Computed values

| compound | case | theory | remark | ²⁷Al isotropic hyperfine coupling constant [MHz] | axial part b of the aluminum-27 hyperfine interaction (A∥ = A_iso + 2b) [MHz] |
|---|---|---|---|---|---|
| wurtzite AlN | zinc-zinc pair (Zn(Al)–Zn(Al)), charge 0, spin 1, about Cs symmetry, nucleus: Al with 4 N at 1.87 to 1.90 Å, 1.87 Å from the atom with the most spin, mean of 2 alike | r2SCAN on HSE06 geometries | sensitive to the k-mesh; the isotropic part lacks core polarization | -12.5 | 0.34 |